r²SCAN predicts that CsRbHfCl₆ (F4̄3m) has a G-modulus of 7 GPa and an E-modulus of 17 GPa. GGA-PBEsol predicts that Na₃Ba₅Ir (I4mm) has a density of 3.78 g/cm3 and a total DOS at the Fermi energy of 0.80 per eV per atom. optB86b-vdW gives (NO2)PF6 (C2/m) a computed minimum direct band gap of 3.36 eV. r²SCAN predicts that MgTaN₂ (P6₃/mmc) (remark: the magnetic order is undecided) has a net spin moment of 0.18 μB per atom. r²SCAN predicts that Mg₂InSbO₆ (R3) has a dimensionless Fröhlich parameter α (electrons) of 1.38, a binding energy of the large electron polaron of 104.0 meV, a clamped-ion dielectric constant ε∞ for polaron modeling of 3.71, a static dielectric constant ε0 in the Fröhlich polaron model of 10.5 and a mean LO-phonon energy ELO of 74 meV. HSE gives NaLaS₂ (R3̄m) a computed band gap of 3.38 eV. r2SCAN with independent particles and G0W0's gap, at long wavelengths gives HfSnS₃ (Pnma) (gap: G0W0, wavelength: 589, thickness: 500) a long-wavelength refractive index (IPA) of 2.68 and an independent-particle birefringence Δn in the long-wavelength limit of 0.116. r2SCAN+U+rVV10 predicts that ilmenite-type NaMnCl₃ has an average electron effective mass of 7.86 m0.